DFT results

Q: What does HSE06 give for Zr on Zn's site in zinc-blende ZnS [F-43m]?
A: The distance from the Zr atom to its nearest neighbour, S (charge +2) is 2.41 Å, the displacement of the Zr atom from the lattice site (charge +2) is 0.08 Å, the distance from the Zr atom to its nearest neighbour, S (charge +1) is 2.47 Å, the displacement of the Zr atom from the lattice site (charge +1) is 0.06 Å, the distance from the Zr atom to its nearest neighbour, S (charge 0) is 2.49 Å and the displacement of the Zr atom from the lattice site (charge 0) is 0.00 Å.